Crystal & Symmetry & Theory & Result \\
\hline
hexagonal W$_2$OsN & P6$_3$/mmc, hexagonal & r2SCAN, with independent particles & film k at 365 nm 2.81; thin-film refractive index (n) at λ = 365 nm 4.36 \\
rhombohedral AgSbTe$_3$ & R-3m, rhombohedral & r2SCAN+rVV10 & density 7.11 g cm⁻³; energy relative to competing phases 72 meV/atom; cohesive energy E$_c$ 2.71 eV per atom; Fermi-level density of states 0.46 per eV per atom \\